Simulation summary

[DFT (PBEsol)] intermetallic RuSn2 (space group I4/mcm): electronic DOS in a window of about ±0.4 eV centered on the Fermi energy = 0.648 states/eV per atom, maximum zone-centre vibrational frequency of the computational cell = 235.3 1/cm
[DFT (r2SCAN)] tantalum niobium carbide TaNb2C3 (space group P-62c): electronic DOS in a window of about ±0.4 eV centered on the Fermi energy = 0.552 states/eV per atom, maximum zone-centre vibrational frequency of the computational cell = 799.1 1/cm
[hybrid DFT (HSE06)] intermetallic Nb2Co5Rh (space group I4/mmm): electronic DOS in a window of about ±0.4 eV centered on the Fermi energy = 0.415 states/eV per atom, enthalpy of mixing ΔH_mix from the Pm-3m end members NbRh3 and NbCo3 = 29.95 meV atom⁻¹
[hybrid DFT (HSE06)] intermetallic Sr4AgAu3Bi4 (space group Cm): electronic DOS in a window of about ±0.4 eV centered on the Fermi energy = 0.047 states/eV per atom
[DFT (PBEsol)] intermetallic Nb5Ir (space group P2/m): electronic DOS in a window of about ±0.4 eV centered on the Fermi energy = 0.766 states/eV per atom
[rSCAN] intermetallic VMo3 (space group Fm-3m): electronic DOS in a window of about ±0.4 eV centered on the Fermi energy = 0.532 states/eV per atom, mixing energy relative to Mo and V in the Im-3m structure = -103.5 meV atom⁻¹
[hybrid DFT (HSE06)] Cd2Ca2SiGe (space group Imma) (remark: doubtful): electronic DOS in a window of about ±0.4 eV centered on the Fermi energy = 0.144 states/eV per atom
[WC] intermetallic TiAu4 (space group I4/m): electronic DOS in a window of about ±0.4 eV centered on the Fermi energy = 0.745 states/eV per atom
[rev-vdW-DF2] niobium titanium aluminum carbide Nb2TiAlC2 (space group P63mc): electronic DOS in a window of about ±0.4 eV centered on the Fermi energy = 0.328 states/eV per atom
[MVS] Ti3TeSe5 (space group P31m): electronic DOS in a window of about ±0.4 eV centered on the Fermi energy = 0.316 states/eV per atom
[hybrid DFT (HSE06)] Al4GaInN5As (space group Cm): electronic DOS in a window of about ±0.4 eV centered on the Fermi energy = 0.026 states/eV per atom, enthalpy of mixing ΔH_mix from the Cm end members Ga2Al4N5As and In2Al4N5As = -12.54 meV atom⁻¹
[SOGGA] Nb4AsP3 (space group Cm): electronic DOS in a window of about ±0.4 eV centered on the Fermi energy = 0.247 states/eV per atom
[SCAN+rVV10] intermetallic Cr2MoCo (space group Fm-3m) (remark: doubtful): electronic DOS in a window of about ±0.4 eV centered on the Fermi energy = 0.917 states/eV per atom, spin polarization near EF = 56.60 %, largest on-site spin moment = 1.474 Bohr magnetons
[r2SCAN+rVV10] SnMo3S7Te (space group P3m1): electronic DOS in a window of about ±0.4 eV centered on the Fermi energy = 0.081 states/eV per atom
[DFT (PBEsol)] intermetallic Sc3IrRuTl (space group I4/mmm): electronic DOS in a window of about ±0.4 eV centered on the Fermi energy = 0.382 states/eV per atom, arithmetic mean of the Voigt and Reuss shear moduli = 61.63 GPa, Hill Young's modulus EH = 157.5 GPa, maximum zone-centre vibrational frequency of the computational cell = 326.4 1/cm, enthalpy of mixing ΔH_mix from the P4/mmm end members Sc3Ru2Tl and Sc3Ir2Tl = -22.89 meV atom⁻¹, polycrystalline Poisson's ratio ν (Hill average) = 0.278
[hybrid DFT (HSE06)] zirconium titanium oxide Zr2TiO (space group C2/c): electronic DOS in a window of about ±0.4 eV centered on the Fermi energy = 0.398 states/eV per atom, maximum zone-centre vibrational frequency of the computational cell = 490.0 1/cm, enthalpy of mixing ΔH_mix from the R-3c end members Zr3O and Ti3O = 54.80 meV atom⁻¹